Simulation summary

| crystal | case | theory | remark | result |
|---|---|---|---|---|
| wurtzite GaN with Be on 8.33% of the cation sites and Hf on 8.33% of the cation sites | stress-free, one quasi-random Ga40Be4Hf4N48 cell, uniform polarization reversal through the layered hexagonal structure | r2SCAN+rVV10 | not checked against measurements | polarisation switching barrier 366.6 meV per formula unit; ΔE between final and initial polarization states, E_final − E_initial, with dopants kept on their original sites -5.4 meV per formula unit; half the switched polarization along c 130.2 μC cm⁻² |
| Mg-Hf co-doped wurtzite AlN with 8.33% Mg and 8.33% Hf on the cation sites | (0001) film at +2% biaxial strain, one quasi-random Al40Mg4Hf4N48 cell, lowest unconstrained path found for polarization reversal in 48 formula units | r²SCAN | not checked against measurements | polarisation switching barrier 68.7 meV per formula unit |
| wurtzite ZnO doped with Al (12.5% of cation sites), charge-compensated by cation vacancies (6.25% of cation sites) | stress-free, one quasi-random Zn39Al6O48 cell, uniform polarization reversal through the layered hexagonal structure | DFT-LDA | not checked against measurements | polarisation switching barrier 64.6 meV per formula unit; ΔE between final and initial polarization states, E_final − E_initial, with dopants kept on their original sites -4.0 meV per formula unit |
| polar orthorhombic (Pca21) HfO₂ with Gd on 6.25% of the cation sites and compensating vacancies on 1.56% of the O sites | (001) film at -2% biaxial strain, one quasi-random Hf30Gd2O63 cell, uniform polarization reversal with oxygen crossing the cation planes, through Pbcm | r2SCAN+rVV10 | not checked against measurements | polarisation switching barrier 141.2 meV per formula unit; ΔE between final and initial polarization states, E_final − E_initial, with dopants kept on their original sites 3.2 meV per formula unit; half the switched polarization along c 66.2 μC cm⁻² |
| Mg-Hf co-doped wurtzite AlN with 16.7% Mg and 16.7% Hf on the cation sites | (0001) film at +1% biaxial strain, one quasi-random Al32Mg8Hf8N48 cell, uniform polarization reversal through the layered hexagonal structure | r²SCAN | not checked against measurements | polarisation switching barrier 201.2 meV per formula unit; ΔE between final and initial polarization states, E_final − E_initial, with dopants kept on their original sites -5.8 meV per formula unit; half the switched polarization along c 110.5 μC cm⁻² |
| Hf₀.₅Zr₀.₅O₂ (Pca2₁) doped with Sn at 6.25% of the cation sublattice | (111) film at +2% biaxial strain, one quasi-random Hf15Zr15Sn2O64 cell, uniform polarization reversal with oxygen crossing the cation planes, through Pbcm | r2SCAN+rVV10 | not checked against measurements | polarisation switching barrier 171.0 meV per formula unit; ΔE between final and initial polarization states, E_final − E_initial, with dopants kept on their original sites 4.6 meV per formula unit; half the switched polarization along c 74.0 μC cm⁻²; out-of-plane spontaneous polarisation 42.3 μC cm⁻² |
| polar orthorhombic (Pca21) HfO₂ with Gd on 12.5% of the cation sites and compensating vacancies on 3.12% of the O sites | (111) film at 0% biaxial strain, one quasi-random Hf28Gd4O62 cell, uniform polarization reversal with the polar and spacer layers swapping roles | GGA-PBEsol | not checked against measurements | polarisation switching barrier 48.2 meV per formula unit; ΔE between final and initial polarization states, E_final − E_initial, with dopants kept on their original sites 44.2 meV per formula unit; half the switched polarization along c 42.6 μC cm⁻² |
| wurtzite GaN with Zn on 8.33% of the cation sites and Ti on 8.33% of the cation sites | (0001) film at -2% biaxial strain, one quasi-random Ga40Zn4Ti4N48 cell, uniform polarization reversal through the layered hexagonal structure | r2SCAN+rVV10 | not checked against measurements | polarisation switching barrier 579.0 meV per formula unit; ΔE between final and initial polarization states, E_final − E_initial, with dopants kept on their original sites 2.3 meV per formula unit; half the switched polarization along c 140.4 μC cm⁻² |
| polar Pca2₁ Hf₀.₅Zr₀.₅O₂ with cation-site fractions of 6.25% Y and 6.25% Ta | (001) film at -2% biaxial strain, one quasi-random Hf14Zr14Y2Ta2O64 cell, uniform polarization reversal with the polar and spacer layers swapping roles | HSE06 on r2SCAN+rVV10 geometries | not checked against measurements | polarisation switching barrier 52.1 meV per formula unit |
| polar orthorhombic (Pca21) Hf₀.₅Zr₀.₅O₂ with Mg on 6.25% of the cation sites and compensating vacancies on 3.12% of the O sites | (001) film at -2% biaxial strain, one quasi-random Hf15Zr15Mg2O62 cell, lowest unconstrained path found for polarization reversal in 32 formula units | r2SCAN+rVV10 | not checked against measurements | polarisation switching barrier 27.9 meV per formula unit |
| polar orthorhombic (Pca21) HfO2 with La on 6.25% of the cation sites and compensating vacancies on 1.56% of the O sites | (111) film at +1% biaxial strain, one quasi-random Hf30La2O63 cell, uniform polarization reversal with oxygen crossing the cation planes, through Pbcm | DFT-LDA | not checked against measurements | polarisation switching barrier 155.2 meV per formula unit; ΔE between final and initial polarization states, E_final − E_initial, with dopants kept on their original sites 1.9 meV per formula unit; half the switched polarization along c 67.4 μC cm⁻² |
| wurtzite ZnO with Si on 2.08% of the cation sites and compensating vacancies on 2.08% of the cation sites | stress-free, one quasi-random Zn46SiO48 cell, lowest unconstrained path found for polarization reversal in 48 formula units | DFT-LDA | not checked against measurements | polarisation switching barrier 59.3 meV per formula unit |
| Na-Sc co-doped wurtzite ZnO with 8.33% Na and 8.33% Sc on the cation sites | stress-free, one quasi-random Zn40Na4Sc4O48 cell, uniform polarization reversal through the layered hexagonal structure | r²SCAN | not checked against measurements | polarisation switching barrier 59.8 meV per formula unit; ΔE between final and initial polarization states, E_final − E_initial, with dopants kept on their original sites 9.9 meV per formula unit; half the switched polarization along c 75.9 μC cm⁻² |
| polar orthorhombic (Pca21) HfO₂ with Sc on 6.25% of the cation sites and compensating vacancies on 1.56% of the O sites | (111) film at 0% biaxial strain, one quasi-random Hf30Sc2O63 cell, uniform polarization reversal with oxygen crossing the cation planes, through Pbcm | GGA-PBEsol | not checked against measurements | polarisation switching barrier 167.6 meV per formula unit; ΔE between final and initial polarization states, E_final − E_initial, with dopants kept on their original sites 1.7 meV per formula unit; half the switched polarization along c 67.2 μC cm⁻² |
| polar orthorhombic (Pca21) HfO2 with Ca on 6.25% of the cation sites and Ta on 12.5% of the cation sites | stress-free, one quasi-random Hf26Ta4Ca2O64 cell, uniform polarization reversal through the tetragonal structure | GGA-PBEsol | not checked against measurements | polarisation switching barrier 64.3 meV per formula unit; ΔE between final and initial polarization states, E_final − E_initial, with dopants kept on their original sites -13.5 meV per formula unit; half the switched polarization along c 53.5 μC cm⁻² |
| polar Pca2₁ HfO₂ with cation-site fractions of 3.12% Sr and 6.25% Ta | stress-free, one quasi-random Hf29Ta2SrO64 cell, lowest unconstrained path found for polarization reversal in 32 formula units | DFT-LDA | not checked against measurements | polarisation switching barrier 57.1 meV per formula unit |